{"formula": "Ta5NbRh2", "sg": "P-4m2, no. 115", "xc": "GGA-PBEsol", "elastic stiffness coefficient c33 [GPa]": 466.6, "elastic stiffness coefficient c44 [GPa]": 82.73, "Poisson's ratio from the Hill-averaged bulk and shear moduli": 0.298, "longitudinal wave velocity of the polycrystalline aggregate [km/s]": 5.078, "S-wave velocity of the polycrystalline material [km/s]": 2.725, "Debye temperature ΘD from the average sound velocity [K]": 354.6}
{"formula": "MgHfZn6", "sg": "P4/mmm, no. 123", "xc": "GGA-PBEsol", "elastic stiffness coefficient c33 [GPa]": 102.0, "elastic stiffness coefficient c44 [GPa]": 50.88, "Poisson's ratio from the Hill-averaged bulk and shear moduli": 0.320, "longitudinal wave velocity of the polycrystalline aggregate [km/s]": 4.154, "S-wave velocity of the polycrystalline material [km/s]": 2.136, "Debye temperature ΘD from the average sound velocity [K]": 284.9}